- NaNCO [R3m], +1.2% biaxial strain in the (0001) plane: DFT-PBEsol (remark: without LO-TO splitting) highest-frequency Γ mode without LO–TO splitting 2262 cm⁻¹
- NaCuCdS2 [P3m1], at 1.5 GPa: AM05 calculated VBM–CBM gap 0.2 eV
- TaRuCoNi [Pmmm]: DFT-PBEsol DOS within ~0.2 eV of E_F 0.893 states/eV per atom, avg. Fermi velocity v_F 2.947 10⁵ m/s, spin polarisation near the Fermi level 0.32 %, shear modulus (VRH average) 129.4 GPa, Young's modulus E in the Hill approximation 334.1 GPa, maximum atom-resolved spin moment 0.640 μ_B
- NbRu5NiAl5 [I-4m2]: optB86b-vdW heat of formation -0.6 eV/atom